{"compound": "orthorhombic TiSi₂", "space_group": "Cmcm", "system": "chlorine interstitial, P_Cl₂ = 1 bar, solid solution only, compounds not considered", "method": "PBEsol on rescaled r²SCAN geometries", "remark": "not checked against measurements", "log10 of the solubility in Cl atoms per host atom (100 °C)": -81.4, "log10 of the solubility in Cl atoms per host atom (400 °C)": -47.5, "log10 of the solubility in Cl atoms per host atom (800 °C)": -31.7}
{"compound": "amorphous Zn2SiO4", "system": "reaction Zn-O + NH3 → Zn-NH2 + H-O of one molecule with one Zn-O bond, at one 1.94 Å bond picked as typical, with the attacked Zn bonded to 4 O, and the leaving O to 1 Si and 2 Zn at angles of 106° and 113° to the bond, with the molecule beside it, before it reacts", "method": "r²SCAN+rVV10", "remark": "a learned potential made the glass; other bonds change too", "Bader charge of the attacked Zn [e]": 1.33, "Bader charge of the leaving O [e]": -1.47, "Bader charge of the molecule's N [e]": -1.30, "Bader charge of the transferred H [e]": 0.43}
{"compound": "amorphous indium-gallium oxide (1:1 In:Ga)", "system": "hydroxyl's O at interstitial H (charge -1; with two electrons trapped on metals)", "method": "LAK on r²SCAN geometries", "remark": "such values missed their lab check; a learned potential made the glass; some sites may ionize in a larger cell; some sites aren't minima in HSE06; most sites include a lasting rearrangement of the glass; most sites are probably less stable than at charge +1", "size of the quadrupole coupling C_Q of ¹⁷O (mean over 32 sites) [MHz]": 5.56, "size of the quadrupole coupling C_Q of ¹⁷O (lowest of 32 sites) [MHz]": 3.53, "size of the quadrupole coupling C_Q of ¹⁷O (highest of 32 sites) [MHz]": 7.18, "scatter (1σ) of the size of the quadrupole coupling C_Q of ¹⁷O (over 32 sites) [MHz]": 0.98, "size of the quadrupole coupling C_Q of ¹⁷O (mean over the 3 sites where it's bonded to 2 Ga) [MHz]": 6.00, "size of the quadrupole coupling C_Q of ¹⁷O (mean over the 9 sites where it's bonded to 2 In and 1 Ga) [MHz]": 5.56}
{"compound": "amorphous Ga-Zn oxide (Ga:Zn = 2:1)", "system": "Zn atom (bonded to 4 O; 3.71 Å from the defect) at an O vacancy holding one H (charge -1; as H on metal; the missing O was bonded to 3 Ga; nearest metals Ga at 1.2 Å, Ga at 1.8 Å, Ga at 2.8 Å, Ga at 2.9 Å and Zn at 3.5 Å)", "method": "LAK on r²SCAN geometries", "remark": "such values missed their lab check; a learned potential made the glass; metals trap two of the electrons; the sign means little, as η is near 1", "quadrupole coupling C_Q of ⁶⁷Zn [MHz]": 27.6}
{"compound": "zircon (ZrSiO₄)", "system": "fluorine-for-oxygen substitution next to an yttrium-for-zirconium substitution, charge +1, spin 1/2, about C1 symmetry, nucleus: O with 1 Si at 1.67 Å, 1 Zr at 2.20 Å and 1 Y at 2.62 Å, with the most spin", "method": "HSE06 hybrid DFT", "principal ¹⁷O hyperfine value (smallest in size) [MHz]": 36.0, "principal ¹⁷O hyperfine value (middle in size) [MHz]": 36.9, "principal ¹⁷O hyperfine value (largest in size) [MHz]": -233, "core-polarization part of the isotropic ¹⁷O hyperfine coupling [MHz]": 75.7}
{"compound": "Si(110), with one H on each top Si atom", "system": "etch step (*Si)(*SiH)2SiF + HF(g) + NH3(g) → (*SiH)2SiF2 + *SiH + NH3(g) (HF breaking the Si-Si back bond, with NH3 as the proton's relay), 1.25 nm² cell", "method": "HSE06-D3(BJ)//r²SCAN+rVV10 with a CCSD(T) cluster correction", "remark": "not checked against measurements", "co-adsorption energy of both molecules before reaction (negative if bound) [eV]": -0.81, "reaction energy (from the separated reactants to the separated products) [eV]": -0.94, "reaction energy (from the separated reactants to the adsorbed products, before desorption) [eV]": -1.13, "desorption energy of the gaseous product [eV]": 0.18}
{"compound": "N-Ga3 dangling bond near the polar GaN/Si₃N₄ interfaces", "system": "1.0 Å into the GaN from interface 2, the N face, (000-1), of GaN against Si3N4, total charge 0, reaction: N• + H2 → N-H + H", "method": "LC-ωPBE", "remark": "one path at one site in one model; the dangling bond's spin starts on another atom; not checked against measurements", "reaction energy from separated reactants to separated products [eV]": 0.08}
{"compound": "transition state for the insertion reaction VOCl₃ + SiCl₂ → VO(SiCl₃)Cl₂ in the gas phase", "system": "on the singlet surface", "method": "ωB97X-D3(BJ)", "V-Cl distance (breaking bond) [Å]": 2.16, "V-Cl Mayer bond order (breaking bond)": 1.01, "V-Si distance (forming bond) [Å]": 3.26, "V-Si Mayer bond order (forming bond)": 0.16, "Si-Cl distance (forming bond) [Å]": 2.95, "Si-Cl Mayer bond order (forming bond)": 0.13}
{"compound": "V_O carrying 2 extra H atoms near the Al₂O₃ interface with cation-terminated In₀.₅Ga₀.₅As(001)", "system": "In₀.₅Ga₀.₅As side, 0.1 Å from interface 1, i.e. the upper (001) face of In₀.₅Ga₀.₅As with cation termination meeting Al₂O₃", "method": "r2SCAN meta-GGA", "remark": "one site in one model; not checked against measurements", "passivation reaction energy (negative if exothermic) exchanging atoms with H2 molecules (Fermi level at mid-gap of In0.5Ga0.5As) [eV]": 0.26}
{"compound": "amorphous indium-gallium oxide (1:2 In:Ga)", "system": "Ga atom (bonded to 5 O; 3.67 Å from the defect) at interstitial H (charge -1; as a hydroxyl; nearest metals Ga at 2.3 Å, In at 2.5 Å, In at 2.5 Å, In at 2.8 Å and Ga at 3.1 Å)", "method": "r2SCAN meta-GGA", "remark": "not checked against measurements; a learned potential made the glass; metals trap two of the electrons, and in HSE06 such forms are almost never as stable as charge +1; includes a lasting rearrangement of the glass; without the cell's charged background, about 0.2 eV higher per unit of positive charge; with the core hole its sign may differ", "initial-state Ga 1s binding-energy shift (relative to its element's mean in the defect-free film) [eV]": -0.01, "initial-state Ga 1s binding-energy shift (relative to the same atom without the defect) [eV]": 0.19}
{"compound": "ordered Hf₀.₅Zr₀.₅O₂", "space_group": "Pc", "system": "tantalum-for-hafnium substitution next to the hydrogen interstitial, polar orthorhombic phase, Hf and Zr in alternate (001) planes, charge -1, C1 symmetry, local vibrational mode: the highest of 3, mainly a stretch of Ta-H", "method": "r2SCAN meta-GGA", "isotope shift of the harmonic wavenumber (D in place of the defect's H) [cm-1]": -477.4, "harmonic H/D wavenumber ratio (D in place of the defect's H)": 1.404}
{"compound": "isolated Zr atom adsorbed on the bare Ta termination of θ-TaN(0001)", "method": "rev-vdW-DF2", "remark": "the same calculation in r2SCAN+rVV10 missed its lab check on metal adatoms", "adsorption energy from the free atom (negative if bound) [eV]": -6.253}
{"compound": "amorphous indium-gallium oxide (2:1 In:Ga)", "system": "O atom (of a hydroxyl; neighbours Ga at 1.93 Å (which has 5 O), In at 2.21 Å (6 O), Ga at 2.34 Å (5 O); H at 0.983 Å; 0.98 Å from the defect) at interstitial H (charge +1; as a hydroxyl; nearest metals Ga at 2.4 Å, In at 2.6 Å, Ga at 2.8 Å, Ga at 2.9 Å and In at 3.0 Å)", "method": "LAK with a full core hole on r²SCAN geometries", "remark": "such values missed their lab check; a learned potential made the glass", "shift of the onset of the O K-edge absorption (relative to the same atom without the defect) [eV]": 1.62, "shift of the centroid of the O K-edge absorption (relative to the same atom without the defect) [eV]": 0.88}
{"compound": "the gas-phase dissociation Mn(OH)(acac) → Mn(acac) + OH", "system": "acac: acetylacetonato", "method": "B2GP-PLYP-D3(BJ)//ωB97X-D3(BJ)", "remark": "not checked against measurements", "bond dissociation energy at 0 K [eV]": 4.36}
{"compound": "amorphous In-Ga oxide (In:Ga = 3:1)", "system": "O atom (bonded to 3 In and 1 Ga; 2.57 Å from the defect) at an O vacancy holding two H (charge +2; as one H on metal and a hydroxyl; the missing O was bonded to 2 In and 2 Ga; nearest metals Ga at 1.8 Å, In at 2.4 Å, Ga at 2.4 Å, In at 2.4 Å and Ga at 3.4 Å)", "method": "LAK on r²SCAN geometries", "remark": "such values missed their lab check; a learned potential made the glass", "quadrupole coupling C_Q of ¹⁷O [MHz]": -3.95}
{"compound": "W(110) with one threefold-site O atom per two top-layer W atoms (2×1 periodicity)", "system": "Hf atom (in C6H18HfN3; bonded to 3 N, and to 2 O of the surface) of the adsorbed product of the step Hf(NMe2)4 → Hf(NMe2)3* + NMe2*, at a coverage of 0.88/nm²", "method": "r²SCAN on r²SCAN+rVV10 geometries", "remark": "the product may have lower forms", "Bader charge of Hf (ground state) [e]": 2.38, "Bader charge of Hf (with the core hole, counting its charge) [e]": 2.28, "adsorbate's gain of Bader electrons with the core hole (which overstates the charge transfer)": 0.82}
{"compound": "gas-phase dissociation V(NtBu)I3 → VI3 + NtBu", "method": "PBE0-D3(BJ)//ωB97X-D3(BJ)", "remark": "not checked against measurements; the double hybrid and the other functionals disagree", "bond dissociation energy at 0 K [eV]": 3.80}
{"compound": "elementary step HI* → H* + I* on the Si-terminated Mo₃Si(110) surface bearing 6.7 pre-adsorbed I per nm²", "system": "in-plane cell area 1.35 nm²", "method": "rev-vdW-DF2", "remark": "this method missed its lab check on clean surfaces' barriers", "activation barrier from the adsorbed reactant [eV]": 0.44, "reverse activation barrier from the separately adsorbed products [eV]": 0.66}
{"compound": "SiH₃Cl on the CH₂CHCH₂-modified CoSi₂(111) slab (silicon termination, initial CH₂CHCH₂ surface density 6.3 per nm²)", "system": "in-plane cell area 1.12 nm²", "method": "optB88-vdW//rev-vdW-DF2", "remark": "the same calculation in rev-vdW-DF2 missed its lab check on clean surfaces; the surface itself rearranges; the search may have missed a lower arrangement of the layer", "adsorption energy (negative if bound) [eV]": -0.46, "change in adsorption energy from the clean surface (positive if weaker) [eV]": -0.10}
{"compound": "tetragonal P4mm BaTiO₃(001) ferroelectric capacitor with Pt(001) electrodes under short-circuit boundary conditions", "system": "17 cation monolayers, BaO terminal planes, fcc Pt electrodes at the film's in-plane lattice, atomically sharp monodomain model, top-interface terminating cations all swapped for Pb, P↓ (away from the top interface)", "method": "r²SCAN+rVV10", "remark": "not checked against measurements", "out-of-plane electric field in the film (negative if it opposes the polarization) [MV/cm]": 1.0}
{"compound": "Mo(110), with half a layer of O in threefold hollows (2×1)", "system": "surface Mo atom (bonded to O and 10 Mo, and to Cl of the adsorbate; 1.0 Å below the adsorbate-free surface's top heavy atom; one of 2 alike) beside intact adsorbed HfCp2Cl2, coverage 0.89 per nm²", "method": "PBEsol ΔSCF on r²SCAN+rVV10 geometries", "remark": "its lab check passed, but had no case like this", "core-level Mo 3d5/2 binding energy (from the Fermi level, calibrated to one measured line) [eV]": 228.05, "core-level Mo 3d5/2 binding-energy shift (relative to the substrate's own line) [eV]": 0.16}
{"compound": "adsorbed Zn cluster of size n = 3 on Al(111)", "system": "best structure from the search, no reaction with the substrate", "method": "RPBE", "remark": "the same calculation in r2SCAN+rVV10 missed its lab check", "binding energy per atom against isolated adatoms (positive if bound) [eV]": 0.16, "energy to detach one atom as an isolated adatom [eV]": 0.30, "energy per atom relative to the bulk metal [eV]": 0.16, "binding energy per atom against free atoms (positive if bound) [eV]": 0.58}
{"compound": "cleavage of OH* to H* + O* on Rh(211) with a preadsorbed C adlayer of areal density 7.5 nm⁻²", "system": "in-plane cell area 1.07 nm²", "method": "rev-vdW-DF2", "remark": "the surface itself rearranges; the search may have missed a lower arrangement of the layer; may include a further rebuilding of the surface", "O-H distance in the transition state (breaking bond) [Å]": 1.53, "magnitude of the transition state's imaginary frequency (rigid slab) [cm-1]": 937, "net Bader charge on the adsorbate in the transition state [e]": -0.60, "zero-point correction to the forward barrier [eV]": -0.17}
{"compound": "α-AlF3(01-12) at its sixfold site", "system": "ligand transfer F* + Al(CH3)3 → CH3* + AlF(CH3)2, which hands CH3 to a top Al atom (originally bonded to 6 F; already with 1 CH3 in place of as many F), 1.92 nm² cell", "method": "r²SCAN+rVV10", "remark": "not checked against measurements", "adsorption energy before reaction (negative if bound) [eV]": -1.88}